DFT results

compound	symmetry	system	functional	remark	result	measured
InAl4P5 (indium aluminum phosphide)	I-4, no. 82	-	DFT (LDA)	-	lowest optical phonon at the zone centre (negative if imaginary) 110.9 cm⁻¹	-
K6OTe2	Fm-3m	-	MACE-MPA-0 (machine-learned potential)	-	bulk modulus 12 GPa	-
AuGaS2 (gold gallium sulfide)	R-3m, no. 166	-	r²SCANh	-	theoretical band gap 1.55 eV	-
intermetallic BaPdHgGa	R3m, no. 160	-	WC	-	volume 25.3 Å³ per atom	-
Ge1 Sb4 Si1 Zn2	I-42m, no. 121	-	TM	-	density of states within about 0.2 eV of the Fermi level 0.089 states/eV per atom	-
intermetallic Hf2RhAu3	P4mm, no. 99	uniaxial [110] strain of +0.5%	DFT (r2SCAN)	-	volume 17.8 Å³ per atom	-
intermetallic CaPd2AgZn2	P-3m1, no. 164	-	hybrid DFT (HSE06)	-	lowest optical phonon at the zone centre (negative if imaginary) 66.61 cm⁻¹	-
Cd1 S1 Se3 Zn3	R3m, no. 160	-	MS1	doubtful: it includes the strain energy of another functional's geometry	formation energy -0.36 eV per atom	-
intermetallic BaNi3Ag2	P6/mmm, no. 191	fixed BaPt3Ag2 cell	DFT-PBEsol	-	net magnetic moment 0.00 μB per atom	-
Cs1 S3 Si1	P-1, no. 2	-	PET-OMat-S+D3(BJ) (machine-learned potential)	-	formation energy -1.00 eV per atom	-
MoTa2VC3 (molybdenum tantalum vanadium carbide)	R3m, no. 160	-	SevenNet-0 (machine-learned potential)	-	formation energy -0.47 eV per atom	-
Sc2LuAlO6 (scandium lutetium aluminum oxide)	R-3, no. 148	-	DFT-PBEsol	-	shear modulus (Hill average) 88.12 GPa; Young's modulus (Hill average) 223.3 GPa; elastic constant C11 358.7 GPa; elastic constant C12 131.7 GPa; elastic constant C13 68.69 GPa	-
intermetallic Au3Ag4	Immm, no. 71	uniaxial [010] strain of +1.2%	MACE-MPA-0 (machine-learned potential)	-	lowest optical phonon at the zone centre (negative if imaginary) 31.78 cm⁻¹	-
Ga2AlAs3 (gallium aluminum arsenide)	Cmc21, no. 36	-	PET-OMAD-S+D3(BJ) (machine-learned potential)	-	volume 22.1 Å³ per atom	-
KN3 (potassium nitride)	R-3m, no. 166	[1-100]–[11-20] shear strain: +4.5%	DFT (r2SCAN)	-	static dielectric constant 4.2	unstrained KN3 (I4/mcm): static permittivity = 6.9
GdGaO3	R3c	-	hybrid DFT (HSE06)	-	bulk modulus 149 GPa	-
O5 Pt2 S1 Si2	Cm, no. 8	-	DFT-PBEsol	doubtful: it includes the strain energy of another functional's geometry	formation energy -1.24 eV per atom	-
Cd3 Hg1 S3 Se1	R3m, no. 160	-	r²SCAN+D3(BJ)	-	formation energy -0.67 eV per atom	-
CdN6 (cadmium nitride)	C2, no. 5	uniaxial [100] strain of +1.2%	DFT (r2SCAN)	-	energy relative to the unstrained cell 0.171 meV/atom; uniaxial stress, positive in tension 0.366 GPa	-
intermetallic TaNbPt2Pd8	C2/m, no. 12	-	AM05	doubtful: it includes the strain energy of another functional's geometry	energy of mixing from NbPtPd4 and TaPtPd4 in the Cmmm structure 0.063 meV/atom	-
intermetallic Ta3NbMo3Pt	Pmmm, no. 47	-	MACE-MPA-0 (machine-learned potential)	-	formation energy -0.27 eV per atom	-
Al4 Ga1 N1 P4	P1, no. 1	-	DFT (r2SCAN)	-	theoretical band gap 1.88 eV	-
WC-type WN	-	-	DFT (LDA)	-	density of states within about 0.4 eV of the Fermi level 0.482 states/eV per atom	-
Cd2HgZn3Te6 (cadmium mercury zinc telluride)	P3m1, no. 156	-	hybrid DFT (HSE06)	-	formation energy -0.54 eV per atom	-